Computed values

When antifluorite Li$_2$O is calculated with GGA-PBE, the longitudinal sound velocity v$_l$ (polycrystalline) is 9.211 km/s, the transverse wave speed c$_T$ in a polycrystalline solid is 5.822 km/s and the Debye temperature Θ$_D$ from the average sound velocity is 943.7 K.
We ran GGA-PBEsol on rock salt AsLa [Fm$\bar{3}$m] and found that its longitudinal sound velocity v$_l$ (polycrystalline) is 4.525 km/s, its transverse wave speed c$_T$ in a polycrystalline solid is 2.603 km/s and its Debye temperature Θ$_D$ from the average sound velocity is 281.7 K.